| compound | case | functional | remark | ΔE<sub>ads</sub>, reactive, from the gas phase (exothermic < 0) [eV] |
|---|---|---|---|---|
| SiMe3Cl adsorbed on bare tetragonal W2N(001), of the β-Mo2N type | coverage 0.68 per nm², reacted: split into SiCH3 (on W), 2 × CH3 (on W) and Cl (on W), 2 Si-C and 1 Si-Cl bonds opened | vdW-DF2 | the same calculation in r2SCAN+rVV10 missed its lab check; the surface is metastable, as it has a lower form; other products may be lower | -2.28 |
| NF<sub>3</sub> on hydroxylated β-Ga<sub>2</sub>O<sub>3</sub>(010) (5.8 terminal and 5.8 bridging OH per nm²) | coverage 0.73 per nm², reacted: split into NOF (with O from the surface, unbound) and 2 × F (on Ga), 2 F-N bonds opened | RPBE-D3//r2SCAN+rVV10 | not checked against measurements; other products may be lower | -4.24 |
| CF<sub>2</sub> on AlN(10-10) with full OH coverage of the top Al atoms and full H coverage of the top N atoms (one per atom) | coverage 1.08 per nm², reacted: CHOF2 (with OH from the surface, on Al) | rev-vdW-DF2//r2SCAN+rVV10 | not checked against measurements; the surface is metastable, as it has a lower form; other products may be lower | -1.42 |
| HfCp(NMe2)3 adsorbed on bare β-Si3N4(0001) | coverage 0.67 per nm², reacted: split into HfC11H22N3 (on N and Si) and H (on N), 1 C-H bond opened | ωB97M-V//r2SCAN+rVV10 | not checked against measurements; the surface is metastable, as it has a lower form; other products may be lower | -6.60 |
| HCOOH on an otherwise clean Ti(0001) surface | coverage 0.84 per nm², reacted: split into CHO2 (on Ti) and H (on Ti), 1 O-H bond opened | r2SCAN+rVV10 | this method missed its lab check; the slab's magnetism is unchecked; the slab's magnetism is probably much exaggerated; other products may be lower | -5.68 |
| hexafluoroacetylacetone (enol) adsorbed on aminated monoclinic HfO2(001), with 3.8 bridging NH2 and 3.8 bridging OH per nm² | coverage 0.95 per nm², reacted: split into C5HO2F6 (on Hf) and H (on O), 1 O-H bond opened | rev-vdW-DF2//r2SCAN+rVV10 | not checked against measurements; the surface is metastable, as it has a lower form; other products may be lower | -1.19 |
| AsH<sub>3</sub> on an unpassivated Si<sub>0.5</sub>Ge<sub>0.5</sub>(100) film surface, buckled dimers, primitive (2×2) reconstruction | coverage 0.82 per nm², reacted: split into AsH2 (on Si) and H (on Si), 1 As-H bond opened | r2SCAN+rVV10 | this method missed its lab check; one random arrangement of the alloy; other products may be lower | -1.94 |
| InMe3 adsorbed on fluorinated α-Al2O3(0001), with 5.1 terminal F and 5.1 bridging F per nm² | coverage 0.73 per nm², reacted: split into InC2H6 (on F) and CH3 (on Al), 1 In-C bond opened | r2SCAN+rVV10 | not checked against measurements; other products may be lower | -2.17 |
| EtSH adsorbed on bare tetragonal SrTiO3(001), SrO-ended | coverage 0.83 per nm², reacted: split into C2H5S (on Sr) and H (on O), 1 S-H bond opened | rev-vdW-DF2//r2SCAN+rVV10 | not checked against measurements; the real surface's reconstruction is left out; other products may be lower | -1.65 |
| SiHCl3 adsorbed on bare InP(110) | coverage 0.68 per nm², reacted: split into SiHCl2 (on P) and Cl (on In), 1 Si-Cl bond opened | RPBE-D3//r2SCAN+rVV10 | the same calculation in r2SCAN+rVV10 missed its lab check; other products may be lower | -1.25 |
| SiH3(NMe2) adsorbed on bare 4H-SiC(11-20) | coverage 0.93 per nm², reacted: split into SiC2H8N (on C and Si) and H (on Si), 1 Si-H bond opened | ωB97M-V//r2SCAN+rVV10 | the same calculation in r2SCAN+rVV10 missed its lab check; other products may be lower | -4.61 |
| O<sub>3</sub>(ads) on bare monoclinic-phase ZrO<sub>2</sub>(001) | coverage 0.93 per nm², reacted: split into O2 (on Zr) and O (on O and Zr), 1 O-O bond opened | HSE06-D3//r2SCAN+rVV10 | the surface is metastable, as it has a lower form; other products may be lower | -2.28 |
| O<sub>3</sub> on an otherwise clean Cu(110) surface | coverage 0.93 per nm², reacted: split into 3 × O (on Cu), 2 O-O bonds opened | r2SCAN+rVV10 | this method missed its lab check; other products may be lower | -7.77 |
| SiH<sub>2</sub>I<sub>2</sub> on fluorinated bixbyite Y<sub>2</sub>O<sub>3</sub>(111) (3.1 bridging F/nm²) | coverage 0.52 per nm², reacted: split into SiH2I (on O and Y) and I (on Y), 1 I-Si bond opened | HSE06-D3//r2SCAN+rVV10 | not checked against measurements; other products may be lower | -3.68 |
| SiH<sub>2</sub>Cl<sub>2</sub> on the GaN(10-10) surface, terminated by F on the outermost Ga and H on the outermost N, one per atom | coverage 1.01 per nm², reacted: split into SiH2FCl (with F from the surface, unbound) and Cl (on Ga), 1 Si-Cl bond opened | RPBE-D3//r2SCAN+rVV10 | not checked against measurements; other products may be lower | -1.19 |
| adsorbed SiH<sub>3</sub>(NiPr<sub>2</sub>) on hydroxylated bixbyite-type In<sub>2</sub>O<sub>3</sub>(111), 3.4 bridging OH/nm² | coverage 0.56 per nm², reacted: split into SiH2 (on O) and C6H15N (unbound), 1 Si-H and 1 Si-N bonds opened and 1 N-H bond formed | r2SCAN+rVV10 | not checked against measurements; electrons probably enter the slab's conduction band, so it's sensitive to the cell and method; other products may be lower | -2.01 |
| SF6 adsorbed on bare hexagonal La2O3(0001) | coverage 0.83 per nm², reacted: split into SF4 (on La) and 2 × F (on La), 2 S-F bonds opened | rev-vdW-DF2//r2SCAN+rVV10 | not checked against measurements; other products may be lower | -1.71 |
| SiH(NMe2)3 adsorbed on Ge(100)-(2×1), with one OH and one H on each dimer, and every OH on the same side of the row | coverage 0.78 per nm², reacted: SiC6H20N3O (with OH from the surface, unbound), 1 Si-H bond opened and 1 N-H bond formed | rev-vdW-DF2//r2SCAN+rVV10 | not checked against measurements; other products may be lower | -1.51 |
| Si2Cl6 adsorbed on hydroxylated wurtzite ZnO(0001), with 5.6 bridging OH per nm² | coverage 0.92 per nm², reacted: split into Si2Cl5 (on O) and Cl (on Zn), 1 Si-Cl bond opened | HSE06-D3//r2SCAN+rVV10 | not checked against measurements; the slab has an unscreened polarization field; other products may be lower | -4.07 |
| H2O2 adsorbed on Si(111), with one Cl on each top Si atom | coverage 0.87 per nm², reacted: split into OH2 (unbound) and O (on Si), 1 O-O and 1 O-H bonds opened and 1 O-H bond formed | RPBE-D3//r2SCAN+rVV10 | not checked against measurements; other products may be lower | -3.77 |
| atomic N adsorbed on zinc-blende ZnS(110), with one H2S for each top Zn, a third of them split into SH and H | coverage 0.82 per nm², reacted: NSH2 (with H2S from the surface, on Zn) | rev-vdW-DF2//r2SCAN+rVV10 | not checked against measurements; the surface is metastable, as it has a lower form; other products may be lower | -3.69 |
| Cl<sub>2</sub> on unpassivated GaAs(110) | coverage 0.74 per nm², reacted: split into Cl (on As) and Cl (on Ga), 1 Cl-Cl bond opened | RPBE-D3//r2SCAN+rVV10 | the same calculation in r2SCAN+rVV10 missed its lab check; other products may be lower | -3.15 |
| SiH2(NHtBu)2 adsorbed on bare Cu2O(111) | coverage 0.81 per nm², reacted: split into SiC8H21N2 (on Cu and O) and OH (with O from the surface, unbound), 1 Si-H bond opened | RPBE-D3//r2SCAN+rVV10 | not checked against measurements; other products may be lower | -3.59 |
| TMCS adsorbed on a bare TaC(100) surface | coverage 0.78 per nm², reacted: split into SiC3H9 (on C and Ta) and Cl (on Ta), 1 Si-Cl bond opened | vdW-DF2 | the same calculation in r2SCAN+rVV10 missed its lab check; other products may be lower | -0.78 |